DFT results

- Bi1 Si2 Y5 (space group I4/mcm, #140): r²SCAN site moments (Si) -0.04 μB, site moments (Bi) -0.05 μB
- Ir6 Rh5 Zn1 (space group Immm, #71): r²SCAN states at the Fermi level 1.06 per eV per atom
- C16H16ClMnN2O3 (space group P21, #4): r2SCAN+rVV10 shifted to the HSE06 gap onset of direct absorption at 1 per μm 3.04 eV, calculated onset above band gap 0.00 eV, onset of direct absorption at 10 per μm 4.19 eV, direct absorption at 589 nm 0.00 per μm, efficiency of an ideal solar cell 0.5 μm thick by direct absorption 1.8 %
- C4H6FN3Zn (space group I-42d, #122): r2SCAN+rVV10 energy above hull 111 meV/atom, cohesive energy 4.51 eV/atom, density 2.09 g/cm³
- CdMnV2O7 (space group C2): r2SCAN+U hole mass (at 19° from [101]) 7.8 m_e, hole mass (along b) 9.6 m_e, hole mass (along [10−1]) 45 m_e
- Fe1 In8 Sc2 (space group P4/mmm, #123): r2SCAN + SOC magnetic anisotropy constant -0.52 MJ/m³, magnetic anisotropy energy -0.78 meV per magnetic atom
- fluorite-type lanthanum dihydride (space group Fm-3m, #225): r²SCAN wavelength (dip in reflectance) 460 nm, reflectance (dip in reflectance) 8 %
- Bi3O4F (space group P2/c): r²SCAN shear modulus 15.6 GPa, Young's modulus 40.4 GPa, Poisson ratio 0.30, density 8.15 g/cm³, hydrostatic bulk modulus 32.1 GPa, universal anisotropy index 3.2
- Ba3 Br8 Eu1 (space group I4/mmm, #139): r2SCAN+rVV10 shifted to the HSE06 gap onset of direct absorption at 1 per μm 4.37 eV, calculated onset above band gap 0.61 eV, onset of direct absorption at 10 per μm 7.83 eV, direct absorption at 589 nm 0.00 per μm, efficiency of an ideal solar cell 0.5 μm thick by direct absorption 0.0 %
- Cr1 Ga1 Mn1 Ni1 (space group F-43m, #216): r²SCAN electrons per atom (filled shells, Cr 3d) 5.2, band centre from the Fermi level (filled shells, Cr 3d) -2.52 eV, electrons per atom (filled shells, Mn 3d) 5.6, band centre from the Fermi level (filled shells, Mn 3d) -3.25 eV, electrons per atom (filled shells, Ni 3d) 8.8, band centre from the Fermi level (filled shells, Ni 3d) -2.61 eV
- TlYP2S6 (space group P21): r²SCAN elastic constant (C11) 56.7 GPa, elastic constant (C12) 17.7 GPa, elastic constant (C13) 15.1 GPa, elastic constant (C22) 46.3 GPa, elastic constant (C23) 17.0 GPa, elastic constant (C33) 31.7 GPa
- Ca1 La1 Zn4 (space group Imm2, #44): r²SCAN unscreened plasma energy of free electrons 3.57 eV, least unscreened plasma energy over polarisations 3.28 eV, lowest plasmon 12.23 eV, plasmonic quality −ε1/ε2 at 633 nm 0.67, sunlight absorbed by an opaque piece 35 %, daylight through a 10 nm film 27 %